First-principles data

At the HISS level, interstitial O near the monoclinic HfO2(001)/amorphous SiO2 interface (site in a-SiO2 at 0.1 Å from interface no. 2, coordinated by 2 Si in the 0 state and by 2 Si in the -2 state) (remark: one site in one model; includes a wider rearrangement of the stack; the defect moves or rebonds away from this site; its depth differs with its charge; the same calculation in HSE06 missed its lab check) shows an ε(0/-2) − E_VBM (monoclinic HfO2) of 1.75 eV.